First-principles data

Crystal, Space group, Method, Density [g/cm³], Mean distance to the nearest neighbour [Å], Lattice constant a [Å], Lattice constant c [Å], Mean distance from Se to its 4 nearest neighbours [Å], Mean distance from S to its 4 nearest neighbours [Å]
Rb2K2Na4SeS3, I4mm, DFT (r2SCAN), 2.581, 2.982, 6.636, 15.09, 2.898, 2.812